Calculated properties

| crystal | symmetry | theory | result |
|---|---|---|---|
| C8H18N12 | No. 2 | hybrid DFT (HSE06) | calculated direct band gap 4.98 eV; bandgap calculated with spin–orbit coupling (SOC) 4.98 eV |
| RbClO2 | No. 63 | r2SCAN shifted to the HSE06 gap | optical absorption edge at 1 μm⁻¹ (direct transitions only) 4.98 eV; calculated optical absorption onset relative to Eg 0.75 eV; optical absorption edge at 10 μm⁻¹ (direct transitions only) 6.78 eV; direct absorption coefficient at 589 nm 0.00 per μm; photovoltaic efficiency limit of a 0.5 μm film from direct optical transitions 0.0 % |